Computed values

Q: What does transition-state theory on ωB97M-V//r2SCAN+rVV10 with a CCSD(T) cluster correction give for the reaction GeH4(g) + Cl* → H* + GeH3Cl(g) (exchange with a surface group; the two bonds swap partners) at a surface Si atom on Cl/Si(110) (1.25 nm² surface cell) (remark: not checked against measurements; includes the strain of a crowded layer)?
A: The log10 of the rate of crossing the barrier in s⁻¹ (from the gas at 1 Torr, per free site, 400 °C) is -15.5, the log10 of the rate of crossing the barrier in s⁻¹ (from the gas at 1 Torr, per free site, 600 °C) is -11.3, the log10 of the rate of crossing the barrier in s⁻¹ (from the gas at 1 Torr, per free site, 800 °C) is -8.7, the log10 of the rate of crossing the barrier in s⁻¹ (from the gas at 1 Torr, per free site, 1000 °C) is -6.8 and the log10 of the rate constant of crossing the barrier in s⁻¹ (from the adsorbed state, 400 °C) is -8.2.